Crystal, Symmetry, System, Method, Remark, Result
CdGaON, "Pca2_1, No. 29", -, r2SCAN, -, E_form of the lowest-energy stoichiometric antisite pair 1.43 eV
ZnGeN2, "P3m1, No. 156", -, HSE06, -, magnetic moment per atom 0.0 Bohr magnetons per atom
LaNi2, "P6_3/mmc, No. 194", -, r2SCAN, -, bulk modulus 103 GPa
CuHg2Be2GaTe6, C2, -, HSE06, -, computed energy gap 1.5 eV
C4N4S3, Pbcn, -, r²SCAN+rVV10, -, magnetic moment per atom 0.0 Bohr magnetons per atom
B2 ZrRu, Pm-3m, -, r2SCAN, -, magnetic moment per atom 0.0 Bohr magnetons per atom
BeGeTeO6, "P4_2nm, No. 102", -, r²SCAN+rVV10, -, heat of formation -1.7 eV per atom
Li2Mo2O7, "C2/c, No. 15", -, r²SCAN+U+rVV10, -, heat of formation -2.1 eV per atom
Pd5AlSi, "P4/mmm, No. 123", -, r2SCAN, -, mass density 9.40 g/cm3; formation energy with respect to competing phases 22 meV/atom; cohesive energy 4.79 eV per atom; density of states at the Fermi energy 0.25 per eV per atom
Zr36SiO36, Cm, -, PBEsol, -, magnetic moment per atom 0.0 Bohr magnetons per atom
MgAl2SiC3, P21/c, -, HSEsol, -, heat of formation -0.1 eV per atom
Ba3Nb2O8, "R-3, No. 148", -, r2SCAN, -, heat of formation -3.2 eV per atom
Pr2CuGe6H4, "C2/m, No. 12", -, r2SCAN, -, V/N 17 Å^3/atom
BaIrAs2, Cmcm, (111) surface, PBEsol, -, work function 3.8 eV
TbFeSi, P4/nmm, compare: mixture, PBEsol, 4f levels left out, PBEsol band gap 0.00 eV
Mg2Hf5O12, P-1, -, HSE06, -, magnetic moment per atom 0.0 Bohr magnetons per atom